Calculated properties

formula  system  method  remark  result
isolated Co adatom on Cu(111) with 25% Ir in the top layer  -  r2SCAN+rVV10  the added element's arrangement is assumed  distance to the nearest Ir atom (at its lowest site) 2.34 Å; height above the clean surface's outermost atom (at its lowest site) 1.84 Å; Bader charge (at its lowest site) 0.34 e; magnitude of its Hirshfeld spin moment (at its lowest site) 2.30 μB
H2O(ad) → OH(ad) + H(ad) on Mo(110) with toluene precoverage 1.1 nm⁻²  1.75 nm² cell  RPBE//rev-vdW-DF2  -  activation barrier from the adsorbed reactant 0.59 eV; reverse activation barrier from the separately adsorbed products 1.76 eV
thermal ALD of Ni2Al3 on Al-terminated Ni2Al3(10-11) from NiCl2, then AlH(CH3)2  doses: 10 Pa for 2 s then 100 Pa for 10 s, with 5 s purges  a mean-field microkinetic model on RPBE//rev-vdW-DF2 (worse than guessing on published processes)  this model missed its lab check; growth may be false or begin too cold, as the functionals may put it too far downhill; growth from the precursor alone may be false; unlimited, CVD-like growth from an endless supply of gas, off the film's composition, with solid C favoured; the amount may depend on the film's assumed reach; the co-reactant alone keeps depositing its own metal  net Al growth per cycle (400 °C) 6700 atoms/nm²; net Ni growth per cycle (400 °C) 31 atoms/nm²
amorphous gallium zinc oxide (1:5 Ga:Zn) with one O replaced by Cl  at an O site originally bonded to Ga at 1.80 Å, Ga at 1.82 Å, Zn at 1.96 Å  HSE06 (relaxed in HSE06)  a learned potential made the glass; not checked against measurements; one site in one model; includes a lasting rearrangement of the glass  reaction energy of filling the O vacancy (negative if favourable) (from ½Cl2, charge 0 when empty and +1 when filled, Fermi level at the conduction band minimum) -1.79 eV; reaction energy of filling the O vacancy (negative if favourable) (from ½Cl2, charge +2 when empty and +1 when filled, Fermi level at the conduction band minimum) -3.46 eV